First-principles data

InGaZnO4 (amorphous, low density, 5.24 g/cm³), In atom (neighbours O at 2.10, 2.11, 2.12, 2.18 and 2.37 Å; nearest metal Zn at 3.05 Å; 5.3 Å from the defect) at an O vacancy (charge +1; the missing O was bonded to 3 In and 1 Zn; nearest metals In at 1.6 Å, In at 2.0 Å, In at 2.8 Å, Zn at 2.8 Å and Zn at 3.3 Å) by LAK on r2SCAN geometries (remark: a learned potential made the glass; this form is never the stable one in HSE06) → net s spin on the atom (in its PAW sphere) 0.002 electrons, net p spin on the atom (in its PAW sphere) 0.003 electrons, net d spin on the atom (in its PAW sphere) 0.001 electrons